1. interstitial-type H defect near the boundary of non-crystalline La2O3 on non-crystalline HfO2, d = 0.1 Å from interface 1 into a-La2O3, bonding: 1 O (q = +1), 1 Hf + 2 La (q = -1): HSE (remark: one site in one model; a metastable level; the H stays a proton, with its electrons on the stack's own atoms; this method missed its lab check; includes rebonding) optical (vertical) transition level ε_opt(-1→0) with respect to the valence band maximum of amorphous La2O3 -0.06 eV, relaxation energy after the vertical transition from charge -1 to 0 2.07 eV, ΔQ (0/-1) 10.8 amu^½ Å
2. non-crystalline In-Zn oxide of metal composition In:Zn = 5:1, In atom (bonded to 5 O at 2.08 to 2.19 Å), defect-free, melt-quenched sample 5: r2SCAN with semicore states (remark: such values missed their lab check, which had only other elements; a learned potential made the glass) ¹¹⁵In NQCC (C_Q) 210 MHz